DFT results

Within LDA, Ge<sub>2</sub>Sb<sub>2</sub>Se<sub>2</sub>Te<sub>3</sub> [Cm] ((001) biaxial strain, ε = -2.4%) is found to have a calculated band gap of 0.0 eV.
Hg2STe [P3m1] was studied in HSE06, where its calculated band gap equals 0.0 eV.
Within HSE06@PBE, LaYGa<sub>2</sub>O<sub>6</sub> [I-42m] is found to have a calculated band gap of 5.5 eV.
LuScO<sub>3</sub> [I4/mcm] was studied in PBE, where its calculated band gap equals 2.7 eV.